First-principles data

Sr3V2O6 in P-1 was studied in r2SCAN+U, where its electron band mass equals 10.00 m_0.

NbP2Se6 in P1, no. 1 was studied in r2SCAN+rVV10, where its electron band mass equals 1.70 m_0.

C5H10N2O7P2 in P-1, no. 2 was studied in r2SCAN+rVV10, where its electron band mass equals 14.00 m_0.

Within r2SCAN+rVV10, KNa2Bi intermetallic in Fm-3m, no. 225 is found to have an electron band mass of 0.07 m_0.